DFT results

formula	system	theory	remark	log10 of an upper bound on the high-pressure rate constant in s⁻¹ at 200 °C	log10 of an upper bound on the high-pressure rate constant in s⁻¹ at 300 °C	log10 of an upper bound on the high-pressure rate constant in s⁻¹ at 400 °C
gas-phase reaction SiF3(NSi2H6) → SiF3 + NSi2H6	NSi2H6: disilylamido	a collision-limit estimate on r²SCAN-D4//PBE0-D3(BJ)	not checked against measurements	-33.5	-24.2	-17.7
gas-phase reaction PF4 → PF3 + F	-	a collision-limit estimate on ωB97M-V//PBE0-D3(BJ)	not checked against measurements	-8.1	-3.8	-0.8
gas-phase reaction [Au(iPr-fmd)]2 → 2 Au(iPr-fmd)	iPr-fmd: N,N'-diisopropylformamidinato	a collision-limit estimate on r²SCAN-D4//PBE0-D3(BJ)	not checked against measurements	-35.5	-25.4	-18.3
gas-phase reaction TaEtCl4 → TaEtCl3 + Cl	-	a collision-limit estimate on r²SCAN-D4//PBE0-D3(BJ)	not checked against measurements	-25.0	-17.6	-12.4
gas-phase reaction InCl2(NC4H8) → InCl2 + NC4H8	NC4H8: pyrrolidino	a collision-limit estimate on PBE0-D3(BJ)	not checked against measurements	-3.6	0.5	3.3
gas-phase reaction GeMeF3 → GeMeF2 + F	-	a collision-limit estimate on CCSD(T)//PBE0-D3(BJ)	not checked against measurements	-42.3	-31.8	-24.4
gas-phase reaction [AlH2(OtBu)]2 → 2 AlH2(OtBu)	-	a collision-limit estimate on CCSD(T)//PBE0-D3(BJ)	not checked against measurements	-7.8	-2.8	0.7
gas-phase reaction Fe(allyl)2 → Fe(allyl) + allyl	-	a collision-limit estimate on r²SCAN-D4//PBE0-D3(BJ)	not checked against measurements; a ground state's spin is unsure	-17.7	-11.1	-6.5